First-principles data

Ca₃Ga₉Zn₂ (space group C2/m), Ba incorporated on the Ca sublattice (Ba_Ca) (12-fold site), 1 in 6 by PBEsol → substitution energy 0.30 eV
Mg₇O₈Zn (space group Cm), F incorporated on the O sublattice (F_O) (site 3 of 8), 1 in 32 by SevenNet-0+D3(BJ) (machine-learned potential) → substitution energy -0.31 eV
Ge₂Ni₂Zr (space group I4/mmm), Al incorporated on the Ge sublattice (Al_Ge), 1 in 10 by r²SCAN → substitution energy 0.11 eV
Ba2Cu6P3 (space group P-62m), La substituting for Ba, 1 in 6 by r2SCAN+SOC → substitution energy -0.17 eV
O₄SiZn₂ phase II, Sc incorporated on the Zn sublattice (Sc_Zn), 1 in 8 by HSE06 → substitution energy -2.27 eV
S₃Sn₂, P incorporated on the S sublattice (P_S) (2-fold site) in a sheet, 1 in 18 by r²SCAN → substitution energy 1.93 eV
Mo₃Si₄Ti₂ (space group P2₁/c), Ge incorporated on the Si sublattice (Ge_Si) (next to 4 Mo, 1 Si and 4 Ti), 1 in 16 by r²SCAN → substitution energy 0.55 eV
InRh₂Si (space group P4/mmm), Sn incorporated on the In sublattice (Sn_In), 1 in 8 by PBEsol → substitution energy 0.43 eV
Mo₃SSe₇W (space group Pm), Sb incorporated on the Mo sublattice (Sb_Mo) (site 1 of 3), 1 in 12 by r²SCAN (remark: doubtful: it includes the strain energy of another functional's geometry) → substitution energy 4.68 eV
As₃Ga₄N (space group Amm2), Si incorporated on the Ga sublattice (Si_Ga) (next to 2 N), 1 in 16 by LDA (remark: doubtful: it includes the strain energy of another functional's geometry) → substitution energy -0.20 eV
Ga₂Mg (space group I4/mmm), Al incorporated on the Mg sublattice (Al_Mg), 1 in 9 by PET-OMat-S (machine-learned potential) → substitution energy 0.31 eV
A15 Nb3Pt (space group Pm-3n), Ni substituting for Pt, 1 in 8 by HSE06 → substitution energy 1.82 eV
TiAl2 (space group I41/amd), Mg substituting for Al (next to 8 Al and 4 Ti), 1 in 16 by HSE06 → substitution energy 0.92 eV
Ba₂LaO₆Ta (space group C2/m), Sc incorporated on the Ta sublattice (Sc_Ta), 1 in 4 by PBEsol → substitution energy 4.28 eV
In₃Se₄ (space group R3̄m), Al incorporated on the In sublattice (Al_In) (3-fold site), 1 in 12 by MACE-MPA-0 (machine-learned potential) (remark: doubtful: it includes the strain energy of another functional's geometry) → substitution energy -0.43 eV
CMgTi₂ (space group R3̄m), N incorporated on the C sublattice (N_C), 1 in 7 by HSE06 → substitution energy -1.70 eV
At₃La, Br incorporated on the At sublattice (Br_At) (2-fold site) in a sheet, 1 in 24 by SOGGA (remark: doubtful: it includes the strain energy of another functional's geometry) → substitution energy -0.95 eV
AsNi₂PRh₂ (space group P4mm), Cu incorporated on the Rh sublattice (Cu_Rh) (next to 1 P), 1 in 8 by vdW-DF-C09 (remark: doubtful: it includes the strain energy of another functional's geometry) → substitution energy 1.64 eV
InGa5P3As3 (space group P3m1, #156), Er on the In site, site fraction 1/4 by PBEsol → substitution energy -0.98 eV
4Ha-NbSe₂, Zr incorporated on the Nb sublattice (Zr_Nb) (site 3 of 3), 1 in 12 by r²SCAN (remark: doubtful: it includes the strain energy of another functional's geometry) → substitution energy -0.87 eV
CdMgSe₂ (space group P4̄m2), Bi incorporated on the Se sublattice (Bi_Se), 1 in 16 by HSE06 → substitution energy 3.38 eV
Au₃Cu₂Ge (space group P4/mmm), Sb incorporated on the Ge sublattice (Sb_Ge), 1 in 4 by PBEsol (remark: doubtful) → substitution energy 0.19 eV
1T-TaS2 (space group P-3m1), Ge substituting for Ta, 1 in 9 by optB88-vdW (remark: doubtful: it includes the strain energy of another functional's geometry) → substitution energy 2.44 eV
GaIn₇S₂Se₆ (space group Pm), Cl incorporated on the S sublattice (Cl_S) (site 2 of 2), 1 in 4 by r2SCAN+D3(BJ) → substitution energy 0.74 eV
A15 AuTa₃, Na incorporated on the Au sublattice (Na_Au), 1 in 8 by HSE06 (remark: doubtful: it includes the strain energy of another functional's geometry) → substitution energy 4.12 eV
CSi₂ (space group Cm), N incorporated on the C sublattice (N_C) (site 1 of 4), 1 in 12 by SevenNet-0 (machine-learned potential) (remark: doubtful: it relaxed to a cell whose proportions differ from the given one's by over 8%) → substitution energy -0.27 eV
chalcopyrite AgAlSe₂ (space group I4̄2d), Ge incorporated on the Se sublattice (Ge_Se), 1 in 16 by SevenNet-l3i5 (machine-learned potential) → substitution energy 2.26 eV
L10 RhV, Hf incorporated on the vanadium sublattice (Hf_V), 1 in 16 by SevenNet-l3i5 (machine-learned potential) → substitution energy -1.03 eV
Ag₄Pt (space group R3̄m), Au incorporated on the Ag sublattice (Au_Ag) (next to 12 Ag), 1 in 28 by r²SCAN → substitution energy -0.24 eV
BaZn₅ (space group Cmcm), Ca incorporated on the Ba sublattice (Ca_Ba), 1 in 4 by PBEsol → substitution energy 0.17 eV
RuAl2 (space group Fddd), Sb substituting for Ru, 1 in 8 by SevenNet-0 (machine-learned potential) → substitution energy 3.43 eV
Mn₄ScTi (space group F4̄3m), Ta incorporated on the Sc sublattice (Ta_Sc), 1 in 4 by r²SCAN (remark: doubtful) → substitution energy -0.49 eV